Calculated properties

Ba2RhPdSn4 (space group Amm2) | PET-OMat-S (machine-learned potential) | formation energy from the elements: -0.7 eV per atom